Calculated properties

Formula	Space group	System	Theory	Remark	Result
WTa₄Se₁₀	-	bismuth substitutional on tantalum (site 4 of 4) in a sheet, 1-in-8 replacement	DFT-PBEsol	-	electronic density of states near the Fermi level (within about 0.4 eV) 0.471 states/eV per atom
Nb₃S₄	P6₃/m, no. 176	lanthanum substitutional on niobium, with 8.33% lanthanum	AM05	-	electronic density of states near the Fermi level (within about 0.4 eV) 0.396 states/eV per atom
hexagonal Ti₅Si₃	-	indium substitutional on silicon, 1-in-12 replacement	r2SCAN+rVV10	-	electronic density of states near the Fermi level (within about 0.4 eV) 0.648 states/eV per atom
ZrHf₃Mg₃	P6₃/m, no. 176	neutral native zirconium interstitial, periodic cell with 28 atoms	DFT-PBEsol	-	electronic density of states near the Fermi level (within about 0.4 eV) 0.792 states/eV per atom
Ni₄ZrHf	F4̄3m, no. 216	neutral nickel-on-zirconium antisite, periodic cell with 24 atoms	DFT-HSE06	-	electronic density of states near the Fermi level (within about 0.4 eV) 0.515 states/eV per atom
Cu₂AgI₄	C2, no. 5	-	DFT-HSE06	-	electronic density of states near the Fermi level (within about 0.4 eV) 0.564 states/eV per atom
ZrTiSn	P31m	-	DFT-PBEsol	-	electronic density of states near the Fermi level (within about 0.4 eV) 0.777 states/eV per atom
Ti₄CN₃	Cmmm, no. 65	-	rSCAN	-	electronic density of states near the Fermi level (within about 0.4 eV) 0.352 states/eV per atom
A15 Nb3Ge	Pm-3n	Li substituting for Ge, 25% Li	revTPSS	doubtful: the average over energy may be far from the value at the Fermi level itself, and can even change the other way	electronic density of states near the Fermi level (within about 0.4 eV) 1.156 states/eV per atom
Nb5Cr	Cmmm	Zr substituting for Nb (site 2 of 3), 5% Zr	DFT-r2SCAN	-	electronic density of states near the Fermi level (within about 0.4 eV) 1.217 states/eV per atom
CuAgYMg	F4̄3m, no. 216	-	OFR2	-	electronic density of states near the Fermi level (within about 0.4 eV) 0.650 states/eV per atom
CoZr₆As₂	P31m, no. 157	neutral native cobalt interstitial, periodic cell with 27 atoms	DFT-HSE06	-	electronic density of states near the Fermi level (within about 0.4 eV) 0.561 states/eV per atom
AlCo₃Y₂Ge₄	P4̄m2, no. 115	gallium substitutional on aluminum, 1-in-4 replacement	DFT-r2SCAN	doubtful: the cells may be in different spin or electronic states, so their differences needn't come from the stated change	electronic density of states near the Fermi level (within about 0.4 eV) 0.485 states/eV per atom; DOS spin polarization near E_F -10.96 %; total magnetic moment per cell 4.938 μ_B; highest spin magnetic moment among all atomic sites 1.513 μ_B
YPt2Al	R-3m	neutral Pt vacancy, 32-atom cell	DFT-PBEsol	-	electronic density of states near the Fermi level (within about 0.4 eV) 0.472 states/eV per atom
Pd3Se4	C2/m	-	HSE06+D3(BJ)	-	electronic density of states near the Fermi level (within about 0.4 eV) 0.322 states/eV per atom
SnIn₃Ag₁₂	Fmmm, no. 69	-	r2SCAN+D3(BJ)	-	electronic density of states near the Fermi level (within about 0.4 eV) 0.297 states/eV per atom
Ga₂NAs	R3m, no. 160	neutral gallium vacancy (4-fold site), periodic cell with 28 atoms	DFT-r2SCAN	doubtful	electronic density of states near the Fermi level (within about 0.4 eV) 0.125 states/eV per atom
AuPd₂Mn	P4/mmm, no. 123	-	HSE12	-	electronic density of states near the Fermi level (within about 0.4 eV) 0.216 states/eV per atom; DOS spin polarization near E_F -1.07 %; highest spin magnetic moment among all atomic sites 4.574 μ_B
Sc₈Si₃Te₄Se	R3̄m, no. 166	bismuth substitutional on scandium (next to 3 Si and 3 Te), 1-in-16 replacement	rev-vdW-DF2	-	electronic density of states near the Fermi level (within about 0.4 eV) 0.355 states/eV per atom
Ni₃Nb₂Si	R3̄m, no. 166	neutral niobium vacancy, periodic cell with 24 atoms	AM05	-	electronic density of states near the Fermi level (within about 0.4 eV) 1.030 states/eV per atom
Al₃Zn₄MgCa₂	C222, no. 21	silicon substitutional on aluminum (5-fold site), 1-in-9 replacement	HSE03	-	electronic density of states near the Fermi level (within about 0.4 eV) 0.354 states/eV per atom
Cu₂BaP₂	Cmme, no. 67	-	DFT-HSE06	-	electronic density of states near the Fermi level (within about 0.4 eV) 0.288 states/eV per atom
MgLa2Y	C2/m	-	DFT-PBEsol	-	electronic density of states near the Fermi level (within about 0.4 eV) 1.202 states/eV per atom
AlNiSc₂	Pmm2, no. 25	-	SG4	-	electronic density of states near the Fermi level (within about 0.4 eV) 0.664 states/eV per atom